Calculated properties

Crystal  Space group  System  Theory  Remark  Result
gas-phase reaction AlCl3 + H2O → AlCl2(OH) + HCl  -  -  ωB97M(2)//PBE0-D3(BJ)  not checked against measurements  enthalpy of reaction at 298 K 14.5 kJ/mol
the gas-phase dissociative ionization e⁻ + WSCl → WS⁺ + Cl + 2 e⁻  -  -  B2GP-PLYP-D3(BJ)//ωB97X-D3(BJ)  not checked against measurements; spin-contaminated  thermochemical threshold E_th(0 K) 12.21 eV
a-InGaZnO (In:Ga:Zn = 1:2:1)  -  O atom (neighbours Ga at 1.85 Å (which has 4 O), In at 2.03 Å (4 O), In at 2.13 Å (5 O); 5.2 Å from the defect) at an O vacancy holding one H (charge 0; as H on metal; the missing O was bonded to 1 In and 2 Ga; nearest metals Ga at 1.9 Å, In at 2.1 Å, Ga at 2.6 Å, Zn at 2.7 Å and In at 3.3 Å)  r²SCAN  a learned potential made the glass; this form is never the stable one in HSE06  s-channel spin population in the atom's projector augmented-wave sphere 0.003 electrons; p component of the local spin magnetization in the PAW sphere 0.040 electrons
reduced-density amorphous InGaZnO4 (ρ = 5.24 g cm⁻³)  -  O atom (bonded to 1 In and 2 Ga; 3.21 Å from the defect) at interstitial H (charge -1; as H on metal; nearest metals Zn at 1.7 Å, Zn at 1.8 Å, Zn at 2.9 Å, In at 3.0 Å and Ga at 3.6 Å)  r²SCAN  such values missed their lab check; a learned potential made the glass; usually not the lowest form at this charge; includes a lasting rearrangement of the glass  ¹⁷O quadrupolar coupling constant C_Q 6.28 MHz; η (EFG) 0.10
H at an interstitial site in amorphous In-Ga-Zn oxide (In:Ga:Zn = 1:1:2 at. ratio)  -  charge -1, as a hydroxyl whose O is bonded to Zn at 2.08 Å, In at 2.10 Å, Zn at 2.22 Å, with the next O 1.56 Å from H  r²SCAN  a learned potential made the glass; this method's wavenumbers just missed their lab check  harmonic O–H bond-stretching wavenumber 2711 cm-1; O-H bond length 1.016 Å; Bader atomic charge of H 0.60 e
Al1 N1  P6_3mc, hexagonal  intrinsic I_2 fault on the (0001) plane, with 10×10²⁰ free holes per cm³  r²SCAN  -  normal displacement across the fault (positive for expansion) 0.075 Å
polar orthorhombic Hf0.25Zr0.75O2 (S.G. 29, Pca21), 6.25% O site vacancies, uncompensated  -  stress-free, one quasi-random Zr24Hf8O60 cell, single domain, axis 1 the long one and 3 along the polarization as counted from fluorite  r²SCAN  not checked against measurements  stress-form piezoelectric constant (e33) -1.94 C m⁻²; stress-form piezoelectric constant (e31) -1.54 C m⁻²; stress-form piezoelectric constant (e32) -1.70 C m⁻²; stress-form piezoelectric constant (e15) -0.25 C m⁻²; stress-form piezoelectric constant (e24) 0.63 C m⁻²
4H-SiC  -  substitutional S on the C site, 4H polytype, hexagonal (h) C site, charge +2  HSE  -  on-site force constant of S along the softest direction 20.0 eV/Å²; intermediate principal on-site spring constant k_mid of sulfur 20.3 eV/Å²; on-site force constant of S along the stiffest direction 20.3 eV/Å²
gaseous TaCl4(OCH2CF3)⁻  -  doublet, anion of: tetrachloro(2,2,2-trifluoroethoxo)tantalum  ωB97X-D3(BJ)  -  maximum Cl–Ta–O valence angle 124 °
a free-standing (100) film of 6 cation layers cut from antipolar orthorhombic (Pbca) Hf0.5Zr0.5O2  -  indexed on a 10.0 × 5.2 × 5.1 Å cell, Hf and Zr in alternate planes, in-plane lattice relaxed, with areas as cut, bare  r2SCAN+rVV10  not checked against measurements  ⟨q_Bader⟩ of cations in cation layer 1 (surface layer = 1, average of both faces) 2.58 e; ⟨q_Bader⟩ of cations in cation layer 2 (surface layer = 1, average of both faces) 2.66 e; ⟨q_Bader⟩ of cations in cation layer 3 (surface layer = 1, average of both faces) 2.67 e
gas-phase reaction Al(N(CH3)2)2Br → AlH(N(CH3)2)Br + CH3NCH2  -  -  transition-state theory on ωB97M(2)//PBE0-D3(BJ) with Lindemann falloff  the same calculation in ωB97M-V missed its lab check on main-group rates  log10 k (s⁻¹) at 300 °C in 100 Pa N2 -2.9
substitutional N at the O site in an amorphous Ta2O5 stack between TiN(001) electrodes with 5.2 extra O/nm²  -  9.9 Å from the electrode's outer plane at interface 1, in the amorphous Ta2O5, at a site bonded to 2 Ta, 8.6×10¹³ per cm²  r²SCAN  one site in one model; not checked against measurements  E_f at the electrode's E_F (N2 and O2 molecule references) 3.94 eV
perovskite cell of 8 SrTiO3 units with co-substitution of 3 Sr by Y and 3 Ti by Al  -  one quasi-random cell, stress-free, space group P1, pseudocubic axes a ≤ b ≤ c, single domain at 0 K and fixed strain  GGA-PBEsol  the same calculation in r2SCAN+rVV10 missed its lab check; the cell is polar, so this may be a frozen ferroelectric's response; omits the quantum motion that keeps real SrTiO3 non-polar  lowest principal static dielectric constant 44.6; intermediate principal static relative permittivity 93.8; largest principal static dielectric constant 118
Al0.67Sc0.33N in the flat-layer P6_3/mmc-type hexagonal structure (planarity imposed), 16.7% of cation sites occupied by In  -  stress-free, one quasi-random Al24Sc16In8N48 cell  HSE06 on r2SCAN+rVV10 geometries  not checked against measurements  relative energy with respect to the wurtzite phase 126.3 meV per formula unit
CH2NH2(a) → CH2(a) + NH2(a) at the Si-terminated NbSi2(10-12) surface  -  -  harmonic transition-state theory on optB88-vdW//rev-vdW-DF2  the same calculation in rev-vdW-DF2 missed its lab check on barriers  log10(k_1/s⁻¹), forward step, T = 200 °C 0.8; log10(k_1/s⁻¹), forward step, T = 300 °C 3.1; log10(k_1/s⁻¹), forward step, T = 400 °C 4.7; log10 of the reverse reaction rate per site in s⁻¹ at unit coverages and 300 °C -6.0
reaction Ti(CH3)Cl3(g) + 2 [AlI3]2(g) + 13/2 H2(g) → TiAl(s) + 3 AlCl(g) + CH4(g) + 12 HI(g)  -  -  RPBE//rev-vdW-DF2  this method missed its lab check, putting depositions too far uphill  ΔE_rxn (electronic) 15.01 eV; Δ_rG at 200 °C, p_i = 1 bar for every gas 9.94 eV; Δ_rG at 300 °C, p_i = 1 bar for every gas 8.98 eV; Δ_rG at 400 °C, p_i = 1 bar for every gas 8.04 eV
O diffusion along the coincidence interface of Rh(111) with Ta-terminated WC-type TaN(0001)  -  matched at 16:13 surface cells, rotated by 13.9°, TaN strained by 1.5% and 1.5%  GGA-PBEsol  the same calculation in r2SCAN missed its lab check; an idealized interface  energy of substitutional O above the most favourable O configuration there 1.57 eV; excess energy of O on an interstitial site over the most favorable O configuration there 0.00 eV
bare RuAl(110)  -  C atom (bonded to 3 H and N; one of 6 alike) of intact adsorbed HfCp(NMe2)3, coverage 1.00 per nm²  r2SCAN+rVV10  partly dissociated, with a bond stretched by over 18%; at best metastable, as a reacted form is lower  shortest C–H bond 1.09 Å; d_max(C–H) 1.10 Å; r(C-N) 1.46 Å; vertical position with respect to the top non-H surface atom prior to adsorption 2.9 Å
Si-terminated NiSi2(111) slab with I substituted at one Si site 3.0 Å below the surface  -  -  RPBE on rescaled rev-vdW-DF2 geometries  the same calculation in rev-vdW-DF2 missed its lab check on pure metals; a whole plane shifted sideways, so it may depend on the slab's size  formation energy of substitutional I on the Si site relative to HI(g) − 1/2 H2(g) and Si(s) 4.26 eV; segregation energy E_seg with respect to the same type of site at a depth of 4.6 Å (negative if this site is favoured) -0.10 eV
SiHCl3 adsorbed on bare α-Al2O3(0001)  -  coverage 0.73 per nm², intact  RPBE-D3//r2SCAN+rVV10  not checked against measurements; at best metastable, as a reacted form is lower in r2SCAN+rVV10; a bond of the surface opens  adsorption energy (negative if bound) -1.25 eV
Rh  Fm-3m, cubic  in tension along [110], other stresses relaxed  r²SCAN  -  true tensile stress at 11.2% strain 19.4 GPa; true tensile stress at 12.5% strain 18.5 GPa
rhombohedral YOF  R-3m  C on O's site  HSE  -  minimum C–O interatomic distance in charge state +1 1.44 Å; displacement of C from the lattice site in charge state +1 0.39 Å; minimum C–Y interatomic distance in charge state -2 2.19 Å; displacement of C from the lattice site in charge state -2 0.02 Å
the reaction Al(N(CH3)2)2(acac)* → Al(N(CH3)2)2* + acac* on Al/Rh-terminated RhAl(110)  -  acac: acetylacetonate  r2SCAN+rVV10//rev-vdW-DF2  this method puts whole depositions too far uphill  Δ_rE for separately adsorbed species 0.58 eV
gaseous ZrMeCl  -  name: chloro(methyl)zirconium  PBE0-D3(BJ)//ωB97X-D3(BJ)  the singlet is spin-contaminated, so the true gap may differ much; a ground state's spin is unsure  singlet–triplet splitting ΔE_ST (singlet minus triplet, no ZPE) 0.13 eV
shorted TiN/BaTiO3/TiN ferroelectric capacitor (tetragonal P4mm film, all layers (001)-oriented)  -  16 cation planes thick, ending in TiO2 below and BaO above, rock-salt TiN strained to fit the film, abrupt single-domain model  PBEsol on r2SCAN+rVV10 geometries  not checked against measurements; the electrode is strained by up to 6.1%  energy per unit area for upward polarization relative to downward 0.89 J m-2
one Sr adatom on unsupported graphene with a hexagonal hexavacancy, one whole carbon ring taken out  -  where it lands, in a periodic sheet of 66 atoms  r2SCAN+rVV10  -  φ on the metal-atom side 4.80 eV
cleavage of the MoO2–F bond in gas-phase MoO2F  -  -  B2GP-PLYP-D3(BJ)//ωB97X-D3(BJ)  not checked against measurements  bond strength (BDE, 0 K) 5.88 eV
gas-phase electron-impact dissociative ionization PH2(SiH3) + e⁻ → H⁺ + PH(SiH3) + 2e⁻  -  -  ωB97M-V//ωB97X-D3(BJ)  not checked against measurements  thermochemical threshold E_th(0 K) 16.93 eV
clean Ru(0001)  -  O atom (in Cl2MoO; bonded to Mo, and to Ru of the surface) of the adsorbed product of the step MoO2Cl2 → MoOCl2* + O*, coverage 0.99 per nm²  PBEsol ΔSCF on r2SCAN+rVV10 geometries  not checked against measurements; the product may have lower forms  O 1s BE shift (after adding the work function of the surface without adsorbates, reference: O attached to Mo in MoO2Cl2 vapor) -2.90 eV
aqueous cleavage of the Ge-F bond of [GeF5-F]²⁻ by OH⁻  -  3 further explicit waters, etchant at 1 mol/L, dissociative path  r2SCAN-D4/SMD//B3LYP-D4  this method missed its lab check; the change with temperature is unreliable; continuum solvation is poor at so high a charge; rough, as its top isn't a saddle  lg(k/s⁻¹) per bond from Eyring theory at 80 °C and c(etchant) = 1 mol/L -8.9
orthorhombic Hf0.5Zr0.5O2 between TiN(111) electrodes with 5.6 more O per nm²  -  O atom (bonded to 1 B at 1.49 Å, 3 Hf at 2.17 to 2.27 Å and 1 Zr at 2.65 Å; bonded to the added B; 2.6 Å into the orthorhombic Hf0.5Zr0.5O2 from the electrode's outer plane that the polarization points towards) at interstitial B (1.6 Å into the orthorhombic Hf0.5Zr0.5O2 from the electrode's outer plane that the polarization points towards) in a stack  LAK ΔSCF on r2SCAN geometries  atoms' shifts narrowly missed their lab check; one small model of the interface; the oxide has a head-to-head domain wall; includes a wider rearrangement of the stack; atoms move off their sites; the shift's zero is unsure by a few tenths of an eV  core-level O 1s binding-energy shift (relative to the mean line 3 to 5.5 Å from the metal in the orthorhombic Hf0.5Zr0.5O2 without the defect) 0.29 eV
gas-phase dissociative ionization e⁻ + ZrCl4(py) → ZrCl3(py)⁺ + Cl + 2 e⁻  -  py: pyridine  ωB97M-V//ωB97X-D3(BJ)  not checked against measurements  thermochemical threshold E_th(0 K) 10.38 eV